TiO₂ in the rutile structure with Ti partially replaced by B and Ta (1 and 1, respectively, in 8 formula units), most stable of the configurations considered, sp. gr. P1, a ≤ b (ideal rutile axes), single domain at 0 K, cell fixed at its stress-free shape and volume by r²SCAN+rVV10 with PBEsol's Born charges and ε∞ (remark: this method missed its lab check; seems to include a switch that may be irreversible; the cell is polar, so this may be a frozen ferroelectric's response; undoped rutile TiO2 comes out much too soft) -> secant permittivity along b between ±1 MV/cm 128, polarization change ΔP along b under a field of 1 MV/cm applied in the stiffer sense 8.02 μC/cm², stored energy density at 1 MV/cm along the b axis for the stiffer field polarity 3.71 J/cm³, change in polarization on applying 1 MV/cm along the softer of the ±b directions 14.44 μC/cm², energy-storage density W at E = 1 MV/cm (E ∥ b, softer polarity) 6.04 J/cm³
Br-terminated Si(100)-(2×1) (one Br per dimer atom), one impact of a neutral 15 eV Ar atom, incident along the normal, aimed at a point 0.1 Å from the highest atom, which is Br, on a line that passes 0.10 Å from Br 2.1 Å above the top and 0.70 Å from Si at the top, slab at 0 K, depths below the host's highest atom, negative above it by r²SCAN molecular dynamics (remark: one trajectory, not a mean) -> potential energy change at 66 fs 3.48 eV, potential energy change at 107.1 fs 6.52 eV, potential energy change at 527.1 fs 6.11 eV
ZrO₂ (Pca2₁) doped with Ce at 12.5% of the cation sublattice, (001) film, equibiaxial strain 0%, one SQS realization, cell contents Zr₂₈Ce₄O₆₄ by LDA (remark: not checked against measurements) -> lattice constant a 5.243 Å, unit-cell edge b 5.068 Å, c lattice parameter 5.092 Å
aqueous equilibrium [TiO(H2O)5]²⁺ + Cl⁻ + H⁺ ⇌ [TiCl(OH)(H2O)4]²⁺ + H2O by r²SCAN-D4/SMD//B3LYP-D4 with 12 explicit outer waters (remark: not checked against measurements, and ωB97M-V/SMD's mean absolute error on binding constants is 1.8 log units) -> logarithmic equilibrium constant log K at 25 °C -1.2
aqueous [Co(C₂H₃O₂)₂(H₂O)₄] complex, octahedral, quartet, ligand bound by 2 carboxyl O; ligand, in any protonation state: acetate by B3LYP-D4/C-PCM with no outer waters -> smallest bond length r(Co–O) to a ligand carboxyl group 2.061 Å, longest Co–O coordination bond length to a carboxyl donor atom 2.082 Å, minimum Co–O(H2O) bond distance 2.135 Å, maximum Co–O distance to coordinated water 2.178 Å
the gas-phase reaction MoMe5 → MoMe4 + Me by ωB97M(2)//PBE0-D3(BJ) -> bond dissociation enthalpy at 298 K 142.3 kJ mol⁻¹
gaseous Mo(NH2)4, name: tetraamidomolybdenum by PBE0-D3(BJ)//ωB97X-D3(BJ) (remark: not checked against measurements; a ground state's spin is unsure) -> electron affinity E(optimized neutral) − E(optimized anion) -0.09 eV, anion VDE 0.55 eV
exchange reaction SnCl₄(g) + AlI₃(g) → SnCl₃I(g) + AlClI₂(g) by PBE0-D3(BJ)//ωB97X-D3(BJ) (remark: not checked against measurements) -> molar reaction enthalpy Δ_rH at T = 298 K -31.7 kJ mol⁻¹